Simulation summary

## Si(111) with one F on each top Si atom, etch step (*Si)3Si• + PF5(g) → (*Si)3SiF + PF4(g) (the dangling bond taking F from PF5), cell area 1.15 nm²
rev-vdW-DF2//r2SCAN+rVV10 results
remark: r2SCAN+rVV10 missed its lab check on barriers; a structure isn't fully relaxed; semilocal DFT tends to lower or remove radicals' barriers
transition-state energy (relative to the separated reactants): 0.55 eV

## amorphous Hf2Si2O5N2, reaction Si-O + HBr → Si-Br + H-O of one molecule with one Si-O bond, at one 1.67 Å bond picked as typical, with the attacked Si bonded to 2 O and 2 N, and the leaving O to 2 Si at an angle of 129° to the bond
r2SCAN+rVV10 results
remark: barely checked against measurements; a learned potential made the glass; other bonds change too; probably about 0.2 eV too low, to judge by coupled cluster on molecules; the search is unsure in glasses with a metal; the highest of 2 saddles
transition-state energy (relative to the free gas and the empty glass): 2.05 eV

## amorphous GeSe, reaction Ge-Ge + H2S → Ge-SH + H-Ge of one molecule with one Ge-Ge bond, at one 2.6 Å bond picked as typical, with the attacked Ge bonded to 3 Se and 1 Ge, and the leaving Ge to 2 Se and 1 Ge at angles of 94° and 103° to the bond
r2SCAN+rVV10 results
remark: barely checked against measurements; a learned potential made the glass; probably about 0.2 eV too low, to judge by coupled cluster on molecules; the attacked bond doesn't fully break
transition-state energy (relative to the free gas and the empty glass): 1.88 eV

## H-free amorphous silicon oxycarbide with 9 at.% C (Si42C10O64 model), reaction Si-C + HCl → Si-Cl + H-C of one molecule with one Si-C bond, single site chosen for low TS energy, bond length: 1.88 Å, attacked Si coordination: 2 O + 2 C, leaving C coordination: 4 Si, angles to the bond at that C: 87°, 109°, 139°
PBE0-D3(BJ) on r2SCAN+rVV10 geometries results
remark: barely checked against measurements; the glass is a bond-switching model; probably about 0.2 eV too low, to judge by coupled cluster on molecules
transition-state energy (relative to the free gas and the empty glass): 1.49 eV
activation barrier (from the molecule's lowest state beside the bond): 1.92 eV

## bond-switching model of amorphous SiO2 at normal density, reaction Si-O + H2 → Si-H + H-O of one molecule with one Si-O bond, one site chosen for a low-lying TS, d(Si–O) = 1.62 Å, ∠Si–O–Si = 122°, 4 O on the attacked Si, 2 Si on the leaving O
r2SCAN+rVV10 results
remark: barely checked against measurements; the glass is a bond-switching model; probably about 0.2 eV too low, to judge by coupled cluster on molecules; the attacked bond doesn't fully break
transition-state energy (relative to the free gas and the empty glass): 1.85 eV
activation barrier (from the molecule's lowest state beside the bond): 1.97 eV

## amorphous phosphosilicate with a 1:8 phosphorus-to-silicon atom ratio (represented by Si32P4O74), reaction P-O + HBr → P-Br + H-O of one molecule with one P-O bond, at a representative 1.55 Å P–O bond, attacked P coordinated by 4 O, leaving O by 1 P and 1 Si, P–O–Si angle 152°
rev-vdW-DF2 on r2SCAN+rVV10 geometries results
remark: barely checked against measurements; the glass is a bond-switching model; probably about 0.2 eV too low, to judge by coupled cluster on molecules
transition-state energy (relative to the free gas and the empty glass): 2.20 eV
activation barrier (from the molecule's lowest state beside the bond): 2.10 eV